Simulation summary

Formula  Space group  Case  Method  Remark  Result
tetragonal Rb2MgCrF6  #139  -  r2SCAN+U  -  magnitude of CQ(Mg) 7.12 MHz; highest-frequency Mg NQR line 2.14 MHz; EFG Vzz (Cr) -5.04 ×10²¹ V/m²; magnitude of CQ(Cr) 18.3 MHz; highest-frequency Cr NQR line 9.14 MHz
monoclinic Sc4Ni3Pt2  #12  -  r2SCAN  -  EFG Vzz (Pt) 12.3 ×10²¹ V/m²; platinum electric field gradient (EFG) asymmetry parameter 0.66
orthorhombic KCu2Cl4  #70  -  HSE06  -  max abs(m) in Cu atomic spheres 0.64 μB
non-crystalline Si33.33O66.67  -  Ca_i, EF = 0 at the VBM, Ca reference state: fcc crystal, averaged over sites  r2SCAN  the same calculation in HSE06 failed its lab check; a learned potential made the glass  ΔHf of the defect, charge state 0 -0.12 eV
Zr(PO4)F  C2/c  Nb on Zr's site  r2SCAN with HSE06 band edges  -  zero-phonon line for hole capture in charge state 0 3.75 eV; lattice reorganization energy λ (h⁺ capture, initial q = 0) 1.15 eV; average phonon energy for hole capture in charge state 0 99 meV; HR factor S, lower limit (h⁺ capture, charge state 0) 11.6; classical barrier ΔEb for non-radiative hole capture in the 0 charge state 1.47 eV; PL peak position for radiative hole capture by the 0 charge state 2.60 eV
orthorhombic Ir2InB2  #70  -  r2SCAN  -  EFG Vzz (Ir) 32.1 ×10²¹ V/m²; iridium electric field gradient (EFG) asymmetry parameter 0.00; magnitude of CQ(Ir) 634 MHz; highest-frequency Ir NQR line 317 MHz
orthorhombic MgIr2In2  #71  -  r2SCAN  -  magnitude of CQ(Ir) 545 MHz; highest-frequency Ir NQR line 275 MHz
tetragonal Ti4CoIr3  #139  -  r2SCAN + spin-orbit coupling  -  orbital magnetic moment of titanium with spins along [021] -0.003 μB; orbital magnetic moment of cobalt with spins along [021] 0.049 μB